| formula | space group | theory | bulk modulus [GPa] |
|---|---|---|---|
| RuNiCo | Imm2 | PET-OMat-S (machine-learned potential) | 204 |